Formula  Symmetry  Functional  Result
orthorhombic MgPd2Si  Cmcm, No. 63  r²SCAN  bulk modulus B 120 GPa
MgZrN2  P63/mmc  r²SCAN  ΔE_f -1.42 eV atom⁻¹
orthorhombic Rb2CdGeSe4  Fddd, No. 70  the study of doping limits (r²SCAN, against HSE06's band edges)  p-type doping limit relative to the valence band maximum 0.42 eV; n-type Fermi-level limit below E_C 0.63 eV
YSc2N3  C2/m  r²SCAN  crystallographic density D_x 4.90 g/cm^3; energy above the lowest-energy combination of other phases 57 meV per atom; E_coh 6.47 eV atom⁻¹